Computed values

We ran r²SCAN on TaW (Cmmm) and found that its ρλ product along the least favorable axis is 6.66 ×10⁻¹⁶ Ω m².
When C18H17N3OS (P-1) is calculated with r2SCAN+rVV10, the volume is 9 Å3/atom.
We ran r2SCAN+U+rVV10 on Ag3MnCl7 (Cm) and found that its relative change in magnetic moment per unit volumetric strain, (dM/M)/(dV/V) is 0.54 and its inverse volume compressibility is 25.6 GPa.
When PdZn3 (I4/mmm) is calculated with r²SCAN, the absorption cross section per particle volume (C_abs/V) for a small sphere immersed in water, 400 to 700 nm is 24 μm²/μm³ and the absorption cross section per particle volume (C_abs/V) for a small sphere immersed in water, 700 to 1350 nm is 2.1 μm²/μm³.
When Rh3Y2Zr (P-3m1) is calculated with r²SCAN, the density of states at the Fermi level is 0.58 per eV per atom.
We ran r2SCAN shifted to the HSE06 gap on CN2NdO2Tb (P3m1) and found that its static refractive index n(0) is 1.96, its high-frequency dielectric constant is 3.85, its index of refraction at 589 nm is 2.00, its optical anisotropy Δn in the long-wavelength limit is 0.308, its birefringence at 589 nm is 0.337 and its Abbe number (νd) is 36.
We ran r2SCAN+rVV10 shifted to the HSE06 gap on K2P2Pd (Cmcm) and found that its computed onset energy in excess of the band gap Eg is 0.42 eV, its absorption threshold for vertical transitions at α = 10 μm⁻¹ is 2.37 eV, its α at 589 nm (direct transitions only) is 0.53 per μm and its limiting efficiency of a 0.5-micrometre-thick solar cell based on the direct absorption spectrum is 17.3 %.
We ran r²SCAN on Li4Se8Tb3Tm (R-3m) and found that its density-of-states mass of conduction electrons is 0.79 m_e, its conduction-band effective DOS at 300 K is 1.8e+19 cm⁻³, its CB1–CB2 separation is 0.02 eV, its hole effective mass is 0.77 m_e, its hole density-of-states effective mass is 2.1 m_e and its valence band effective density of states Nv at 300 K is 7.8e+19 cm⁻³.
We ran r²SCAN on Ca4GaIn (C2/c) and found that its volume is 32 Å3/atom.
We ran r²SCAN on Ca4CuAg3 (Pmm2) and found that its optical reflectivity R at 450 nm is 64 %, its optical reflectivity R at 550 nm is 71 %, its optical reflectivity R at 633 nm is 70 % and its optical reflectivity R at 650 nm is 69 %.
When F6MoPu (C2/m) is calculated with r2SCAN+U, the formation energy from the elements is -3.4 eV atom⁻¹.
When AsGeNi (Pmn21) is calculated with r²SCAN, the elastic constant C11 is 156 GPa, the elastic constant C12 is 111 GPa, the elastic constant C13 is 46.1 GPa, the elastic constant C22 is 236 GPa, the elastic constant C23 is 68.2 GPa and the elastic constant C33 is 287 GPa.
When Sc4Ru3Ge (R-3m) is calculated with r²SCAN, the bare Drude plasma energy is 3.94 eV, the minimum unscreened plasma energy over polarizations is 3.70 eV, the energy of the lowest-lying plasmon is 13.15 eV, the plasmonic figure of merit −ε′/ε″ at 633 nm is 0.06, the solar energy absorption of an opaque layer is 44 % and the visible light transmission (VLT) through a 10 nm film is 32 %.
We ran r²SCAN on La2Nd2O4Se3 (Amm2) (remark: 4f levels left out) and found that its E_above_hull is 1 meV atom⁻¹ and its density ρ is 6.35 g/cc.
We ran r2SCAN+U on Ba6Co6FO16 (Cm) and found that its shortest Co–O bond length is 1.77 angstrom, its shortest Ba–F bond length is 2.63 angstrom and its shortest Ba–O bond length is 2.70 angstrom.
When NaBi2SbO6 (R3) is calculated with r²SCAN, the Vzz(Na) is 0.85 ×10²¹ V/m², the EFG asymmetry parameter η at the Na site is 0.00, the size of the Na NMR quadrupolar coupling CQ is 2.14 MHz, the highest NQR transition frequency for Na is 1.07 MHz, the Vzz(Sb) is 1.93 ×10²¹ V/m² and the EFG asymmetry parameter η at the Sb site is 0.00.
We ran r²SCAN on Al3Hf3PtSi2 (P-62m) and found that its elastic constant C11 is 195 GPa, its elastic constant C12 is 113 GPa, its elastic constant C13 is 123 GPa, its elastic constant C33 is 228 GPa and its elastic constant C44 is 88.3 GPa.
When InNi2Si (P63/mmc) is calculated with r²SCAN, the ρλ product along the least favorable axis is 22.8 ×10⁻¹⁶ Ω m².
When ErAc2ScO6 (P21/c) is calculated with HSE06 (remark: 4f levels left out), the computed minimum vertical gap between the valence and conduction bands is 6.12 eV, the computed Eg (with SOC) is 6.06 eV and the computed SOC-corrected minimum direct gap is 6.06 eV.
We ran r2SCAN+rVV10 on TlAgTcBr6 (P312) and found that its computed band gap Eg is 1.0 eV.
We ran r2SCAN+rVV10 on Cl6ErInPb (P-31c) and found that its In 5p PDOS per atom integrated over occupied states is 0.7, its Cl 3p PDOS per atom integrated over occupied states is 5.4 and its centre of gravity of the occupied Cl 3p states with respect to the top of the valence band is -2.68 eV.
When Cl6KPu2 (P-31m) is calculated with r2SCAN+rVV10, the magnetic polarization J is 0.44 T and the spin polarization at the Fermi level is 100 %.
We ran r2SCAN+rVV10 on Ag3Br6I2Os (C2/m) and found that its net spin moment is 0.0 μB/atom.
We ran r2SCAN+U+rVV10 on Cl12Tl5V3 (P-62m) and found that its elastic constant C11 is 39.0 GPa, its elastic constant C12 is 28.0 GPa, its elastic constant C13 is 18.3 GPa, its elastic constant C33 is 53.3 GPa and its elastic constant C44 is 14.4 GPa.